First-principles data

Compound, Symmetry, Case, Method, Remark, Result, experiment
SiZrCN, No. 160, -, r2SCAN, -, calculated electronic band gap 0.00 eV, -
In3As2Sb, P3m1, -, r²SCAN-L, -, volume 31.0 Å³ per atom, -
Mg2Cd3Se5, R-3m, +3.6% shear strain between [1-100] and [11-20], PBEsol, -, strain-induced change in total energy 3.244 meV per atom; τ_shear 1.340 GPa, -
ScYAlN₃ (scandium yttrium aluminum nitride), No. 164, -, r2SCAN, -, harmonic mean of the directional hole effective masses 0.452 m_0, -
Y₂ZrN₃ (yttrium zirconium nitride), No. 139, -, PET-OMAD-S (machine-learned potential), -, polycrystalline shear modulus in the Voigt-Reuss-Hill approximation 140.7 GPa; E_VRH 341.6 GPa; second-order elastic constant C11 373.1 GPa; second-order elastic constant C12 132.2 GPa; second-order elastic constant C13 89.95 GPa; second-order elastic constant C33 420.5 GPa, -
intermetallic Y₃PdAg₂, No. 164, -, HSE12s, -, softest optical mode frequency at q = 0 (negative if unstable) 39.96 cm^-1, -
InGaAl2P4, Cm, -3% biaxial strain in the (001) plane, PBEsol, -, calculated electronic band gap 1.08 eV, -
intermetallic Sc₂TaPt₃, No. 71, -, HISS, -, calculated electronic band gap 0.00 eV, -
MgHfN₂ (magnesium hafnium nitride), No. 166, -, WC, -, calculated electronic band gap 1.22 eV, -
K₂Ag₂ThS₄ (potassium silver thorium sulfide), No. 12, -, PBEsol, -, "softest optical mode frequency at q = 0 (negative if unstable) 61.94 cm^-1; average high-frequency dielectric constant 5.655; n_avg (long-wavelength limit, mean over directions) 2.378", -
InGeTe2, R-3m, -1.5% biaxial strain in the (0001) plane, HSE06, -, average DOS within approximately ±0.2 eV of the Fermi level 0.343 states/eV per atom; ⟨v_F⟩ 8.387 10⁵ m/s; ⟨σ_∥⟩ (tension positive) -1.141 GPa, -
Cu₂GaBSe₄, No. 82, -, HSE06, -, conduction-band effective mass 0.15 m_0, -
Nb₃SeTe₈, No. 12, shear strain of +1.12% between the [100] and [010] directions, rVV10, without LO-TO splitting, highest-frequency Γ mode without LO–TO splitting 223 cm^-1, -
MgGaP, P4/nmm, -, MS-B86bl, -, volume 19.6 Å³ per atom, -
SrCuSi (strontium copper silicide), No. 187, -, WC, -, "average DOS within approximately ±0.2 eV of the Fermi level 0.564 states/eV per atom; ⟨v_F⟩ 5.163 10⁵ m/s; intraband plasma frequency ω_p (isotropic average) 4.838 eV; intraband plasma frequency ω_p (E ∥ ab) 5.721 eV; Drude plasma energy ħω_p along the c axis 2.186 eV; product of resistivity and electron mean free path, averaged over directions 13.71 10⁻¹⁶ Ω m²", -
Sr₃Ta₂O₈ (strontium tantalum oxide), No. 166, -, PBEsol, -, "softest optical mode frequency at q = 0 (negative if unstable) -104.5 cm^-1; average high-frequency dielectric constant 3.618; n_avg (long-wavelength limit, mean over directions) 1.902; extraordinary minus ordinary refractive index 0.038", -
Ta₂GaC (tantalum gallium carbide), No. 166, -, vdW-DF-cx, doubtful: it includes the strain energy of another functional's geometry, formation energy per atom -0.49 eV atom⁻¹, -
CdHgZn₄Se₂Te₄, No. 5, -, LDA, doubtful: the gap is so narrow that the bands may be inverted, harmonic mean of the directional hole effective masses 0.079 m_0, -
Li₂ZnSiS₄, No. 82, -, DD-r²SCANH, -, calculated electronic band gap 5.23 eV, Li2ZnSiS4 (orthorhombic): band gap = 3.9 eV
BaCa4Cd, P4/mmm, -3% biaxial strain in the (001) plane, HSE06, -, calculated electronic band gap 0.00 eV, -
InSbSSe2, P3m1, -, PET-OMAD-S+D3(BJ) (machine-learned potential), -, formation energy per atom -0.43 eV atom⁻¹, -
AgNiSb₂ (silver nickel antimonide), No. 164, -, AM05, -, volume 19.9 Å³ per atom, -
MgSnPbAs₂ (magnesium tin lead arsenide), No. 8, -, PBEsol, -, density 6.695 g cm⁻³; mean nearest-neighbour distance 2.768 angstrom; average distance from Sn to its 3 nearest neighbors 2.753 angstrom; average distance from Pb to its 3 nearest neighbors 2.851 angstrom, -
LiMgPtP (lithium magnesium platinum phosphide), No. 216, -, TM, -, formation energy per atom -0.51 eV atom⁻¹, -